| Compound | Space group | Method | Maximum local magnetic moment [μB] | Magnetization [T] | E(lowest non-FM order) − E(FM) [meV per magnetic atom] |
|---|---|---|---|---|---|
| KAg₃MnC₆N₆ | P312 | r²SCAN | 4.22 | 0.00 | -1 |